CaNiGe₂ (Cmcm, orthorhombic)
functional: r²SCAN
shear modulus μ: 43 GPa
modulus of elasticity in tension: 110 GPa

In₃Al₂P₅ (Imm2, orthorhombic)
functional: HSE
average volume per atom: 23.4 Å³ per atom

germanium ditelluride (GeTe₂) (I4̄2d, tetragonal), V(Ge)× defect, Ge-rich limit
functional: r2SCAN+rVV10
E_form: 1.11 eV

La₂Sc₅Zr₃C₂N₈ (Cm, monoclinic)
functional: r²SCAN
E_f: -1.69 eV/atom